We ran r2SCAN+rVV10 on AlSbSiO6 (space group Pnc2) and found that its atomic volume is 9.1 Å^3/atom.

When Bi2SiS5 (space group P-1) is calculated with r2SCAN+rVV10, the atomic volume is 25.9 Å^3/atom.

We ran r2SCAN+rVV10 on Mn₂InTiTe₅ (manganese indium titanium telluride) (space group P3) and found that its atomic volume is 30.9 Å^3/atom.

When Re₂MnB₂ (rhenium manganese boride) (space group P-3m1) is calculated with r2SCAN, the atomic volume is 11.3 Å^3/atom.

When YNi₄PSe₄ (space group P3) is calculated with r2SCAN+rVV10, the atomic volume is 19.0 Å^3/atom.

We ran r2SCAN+rVV10 on Co₃Bi intermetallic (space group Pmna) and found that its atomic volume is 17.1 Å^3/atom.

We ran r2SCAN on Ba2AgO3 (space group Immm) and found that its atomic volume is 18.2 Å^3/atom.

We ran r2SCAN+U on Fe₃O₂F₅ (space group P2₁/c) and found that its atomic volume is 11.6 Å^3/atom.

We ran r2SCAN+U on BaSrTiF₆ (barium strontium titanium fluoride) (space group P2/c) and found that its atomic volume is 16.8 Å^3/atom.

When BaV₃NS₄ (space group P2₁) is calculated with r2SCAN, the atomic volume is 20.8 Å^3/atom.

We ran r2SCAN on Th2GaP (space group Cmcm) and found that its atomic volume is 25.9 Å^3/atom.

When AgSc(TeO₃)₂ (space group P-3) is calculated with r2SCAN, the atomic volume is 17.6 Å^3/atom.

We ran r2SCAN+rVV10 on ZrO(NO₃)₂ (space group C2/c) and found that its atomic volume is 13.3 Å^3/atom.

When AlTiS₃ (aluminum titanium sulfide) (space group I4₁/amd) is calculated with r2SCAN+rVV10, the atomic volume is 18.9 Å^3/atom.

When LaAg₃SnO₅ (lanthanum silver tin oxide) (space group P2₁/c) is calculated with r2SCAN+rVV10, the atomic volume is 14.6 Å^3/atom.

We ran r2SCAN on Cr2Ge (space group P31m) and found that its atomic volume is 14.6 Å^3/atom.